| Compound | Space group | Case | Functional | Volume [Å³/atom] |
|---|---|---|---|---|
| BeZn3Se4 | P-43m | -1.5% [001] uniaxial strain | PBEsol | 20.8 |
| InB3NP3 | Pm | pressure: 12 GPa | PET-OMat-S (machine-learned potential) | 11.7 |
| InAl5As4P2 | P3m1 | - | PBE0 | 22.8 |
| In3Al2P5 | R3m | -2% biaxial strain in the (11-20) plane | PBEsol | 22.8 |